Compound; Space group; Theory; Energy of formation [eV/atom]
Na6MgCl8 Suzuki phase; -; r²SCAN; -2.12
Zr3Ti2NbO; Fd-3m, No. 227; r²SCAN; -0.84
Lu3YO6; R3, No. 146; HSE06; -3.64
AlRhO3; R-3, No. 148; r²SCAN; -2.02
NaSiB3; Pnma, No. 62; r²SCAN; -0.01
FeGaF5; C2/m, No. 12; r2SCAN+U; -2.73
FeB2P3O12; C2, No. 5; r2SCAN+U; -2.41
In2GeTe; I-42d, No. 122; r2SCAN+rVV10; -0.21